First-principles data

An O atom (bonded to C, and to Ti of the surface; O-C 1.23 Å, O-surface Ti 2.11 Å) of intact adsorbed Mo(CO)6 on bare, unpassivated (100) TiN (surface concentration Γ = 0.86 nm⁻²) was studied in RPBE ΔSCF on r2SCAN+rVV10 geometries (remark: its lab check passed, but had no case like this), where its core-level O 1s binding energy (from the Fermi level, calibrated to one measured line) equals 531.70 eV.
A surface O atom (bonded to 4 Hf; 3.1 Å below the surface's top heavy atom; one of 3 alike) of chlorinated monoclinic HfO2(-111), with 2.3 terminal Cl and 6.9 bridging Cl per nm² was studied in r2SCAN ΔSCF on r2SCAN+rVV10 geometries (remark: its lab check passed, but had no case like this), where its core-level O 1s binding energy (from the vacuum level, calibrated to one measured line) equals 537.03 eV, its core-level O 1s binding-energy shift (relative to the substrate's own line) equals -0.02 eV, its initial-state part of the O 1s shift (relative to the substrate's own line) equals -0.01 eV and its final-state (screening) part of the O 1s shift (relative to the substrate's own line) equals -0.01 eV.
An O atom (in C3NiO3; bonded to C; O-C 1.17 Å; one of 2 alike) of reacted Ni(CO)4 (split into C3NiO3 (on Al and Ni) and CO (on Ni)) on bare NiAl(110) (coverage 1.08 per nm²) was studied in r2SCAN ΔSCF on r2SCAN+rVV10 geometries (remark: its lab check passed, but had no case like this; other products may be lower), where its core-level O 1s binding energy (from the Fermi level, calibrated to one measured line) equals 531.36 eV.
A surface O atom (bonded to H and Si, and to Nb of the adsorbate; donating an H bond to O; 0.2 Å below the adsorbate-free surface's top heavy atom) beside intact adsorbed NbCl5 on α-cristobalite SiO2(101) with 4.9 single silanols per nm² (coverage 0.61 per nm²) was studied in HSE06 ΔSCF on r2SCAN+rVV10 geometries (remark: its lab check passed, but had no case like this), where its core-level O 1s binding energy (from the vacuum level of the adsorbate-free surface, calibrated to one measured line) equals 539.09 eV and its core-level O 1s binding-energy shift (relative to the substrate's own line) equals 1.14 eV.
A surface O atom (bonded to Zr, and to Hf of the adsorbate; accepting an H bond from O; 0.4 Å above the adsorbate-free surface's top heavy atom) beside the adsorbed product of the step O-H* + Hf(NMe2)4 → O-Hf(NMe2)3* + HNMe2 on hydroxylated monoclinic ZrO<sub>2</sub>(-111) surface (4.5 bridging OH/nm²) (surface concentration Γ = 0.75 nm⁻²) was studied in PBEsol ΔSCF on r2SCAN+rVV10 geometries (remark: its lab check passed, but had no case like this; the product may have lower forms), where its core-level O 1s binding energy (from the vacuum level of the adsorbate-free surface, calibrated to one measured line) equals 534.62 eV and its core-level O 1s binding-energy shift (relative to the substrate's own line) equals -0.21 eV.
Within r2SCAN ΔSCF on r2SCAN+rVV10 geometries, a surface O atom (bonded to Ru, and to 2 Si of the adsorbate; 1.1 Å above the adsorbate-free surface's top heavy atom) beside reacted Si2H6 (split into 2 × SiH2 (on O and Ru) and 2 × H (on Ru)) on O-precovered Ru(0001) (0.25 ML, hcp sites, 2×2) (surface concentration Γ = 0.99 nm⁻²) (remark: its lab check passed, but had no case like this; other products may be lower) is found to have a core-level O 1s binding energy (from the Fermi level, calibrated to one measured line) of 531.13 eV.
The mean line of the regular O atoms inside the amorphous SiO2 in a stack of amorphous HfO2 on amorphous SiO2 was studied in r2SCAN ΔSCF on HSE06 geometries (remark: one small model of the interface; includes this model's interface dipole), where its core-level O 1s binding energy (from the valence band maximum of amorphous HfO2, calibrated to one measured line) equals 530.08 eV.
A surface O atom (bonded to 3 Al, and to In of the adsorbate; 1.7 Å below the adsorbate-free surface's top heavy atom) beside reacted InMe3 (split into C2H6In (on O) and CH3 (on Al)) on amorphous Al<sub>2</sub>O<sub>3</sub> surface with OH at an areal density of 7.2 nm⁻² (surface concentration Γ = 0.90 nm⁻²) was studied in HSE06 ΔSCF on r2SCAN+rVV10 geometries (remark: its lab check passed, but had no case like this; one small patch, and a learned potential made the glass; the surface is metastable, as it has a lower form; other products may be lower), where its core-level O 1s binding energy (from the vacuum level of the adsorbate-free surface, calibrated to one measured line) equals 536.02 eV and its core-level O 1s binding-energy shift (relative to the substrate's own line) equals 0.03 eV.
An O atom (in OH; bonded to H, and to Si of the surface; accepting an H bond from O) of reacted H2O2 (split into 2 × OH (on Si)) on OH- and H-passivated Si(100)-2×1 (one of each per dimer, OH lining one side of the row and H the other) (surface concentration Γ = 0.85 nm⁻²) was studied in HSE06 ΔSCF on r2SCAN+rVV10 geometries (remark: other products may be lower), where its core-level O 1s binding energy (from the vacuum level of the adsorbate-free surface, calibrated to one measured line) equals 537.21 eV.
An O atom (bonded to C and Si; one of 4 alike) of gaseous tetramethoxysilane (Si(OMe)4) (isolated molecule) was studied in HSE06 ΔSCF on r2SCAN+rVV10 geometries, where its core-level O 1s binding energy (from the vacuum level, calibrated to one measured line) equals 537.98 eV and its core-level O 1s binding-energy shift (relative to O bonded to 2 H in gaseous H2O) equals -1.92 eV.
Within r2SCAN ΔSCF on r2SCAN+rVV10 geometries, a surface O atom (bonded to H and Ga, and to Mg of the adsorbate; accepting an H bond from O; 0.8 Å below the adsorbate-free surface's top heavy atom) beside the adsorbed product of the step O-Mg(C5H5)* + H2O → O-Mg(OH)* + CpH (earlier: MgCp2 binds at O-H and loses Cp as CpH) on amorphous InGaZnO<sub>4</sub> surface with OH at an areal density of 6.9 nm⁻² (surface concentration Γ = 0.86 nm⁻²) (remark: its lab check passed, but had no case like this; one small patch, and a learned potential made the glass; the surface is metastable, as it has a lower form; the product may have lower forms) is found to have a core-level O 1s binding energy (from the vacuum level of the adsorbate-free surface, calibrated to one measured line) of 537.50 eV, a core-level O 1s binding-energy shift (relative to the substrate's own line) of 2.95 eV, an initial-state part of the O 1s shift (relative to the substrate's own line) of 1.36 eV and a final-state (screening) part of the O 1s shift (relative to the substrate's own line) of 1.59 eV.
An O atom (bonded to 2 Hf at 1.99 Å with an angle of 109°; 2.0 Å from the defect's centre; 1.8 Å into the monoclinic HfO2(010) from the electrode's outer plane) at a W vacancy (in the electrode's outer plane) in a stack of monoclinic HfO2(010) between W(110) electrodes with 5.6 more O per nm² was studied in r2SCAN ΔSCF (remark: atoms' shifts narrowly missed their lab check; one small model of the interface; the oxide's binding energies are probably too high), where its core-level O 1s binding energy (from the Fermi level, calibrated to one measured line) equals 530.21 eV.